Computed values

V2Se2BrCl in #6 was studied in optB88-vdW (remark: doubtful: it includes the strain energy of another functional's geometry), where its ΔE_mix vs. P21/m VSeBr and P21/m VSeCl equals -6.755 meV atom⁻¹.